Simulation summary

According to optB88-vdW, TiW2MoS8 (P3m1, no. 156) (-1.5% uniaxial strain along [11-20]) has a volume of 18 Å³ per atom. According to PBEsol, LiNiO2 (Fddd, no. 70) has a net moment of 0.0 μB per atom. At the PET-OMat-S (machine-learned potential) level, TlGaSeTe (Fmmm, no. 69) (remark: without LO-TO splitting) shows a top optical phonon of 243 cm⁻¹. At the r²SCAN level, Ca3AsI3 (Pm-3m) shows a volume of 35 Å³ per atom. According to PBE, Hf3TiSi8 (C222) (+1% biaxial strain in the (001) plane) has a density of states within about 0.4 eV of the Fermi level of 0.336 states/eV per atom, an energy relative to the unstrained cell of 3.274 meV/atom and a mean in-plane stress, positive in tension of 3.340 GPa. According to PBEsol, Ru2NiAl3 (Cmmm, no. 65) (remark: doubtful: the average over energy may be far from the value at the Fermi level itself, and can even change the other way) has a density of states within about 0.2 eV of the Fermi level of 0.255 states/eV per atom. At the rev-vdW-DF2 level, C (Fd-3m, no. 227) shows a shear modulus (Hill average) of 516.6 GPa, a Young's modulus (Hill average) of 1110 GPa, an energy relative to the R-3m structure of 34.98 meV/atom, a Poisson's ratio (Hill average) of 0.074 and a Vickers hardness (empirical estimate) of 78.02 GPa. Experimentally, it has a shear modulus of 535 GPa (diamond, isotropic average), a Young's modulus of 1000 GPa (diamond), a Poisson's ratio of 0.07 (diamond, indenter) and a Vickers hardness of 10000 kgf/mm² (diamond, natural). At the SevenNet-0 (machine-learned potential) level, Cu2InAlO4 (P-3m1, no. 164) (remark: without LO-TO splitting) shows a top optical phonon of 741 cm⁻¹.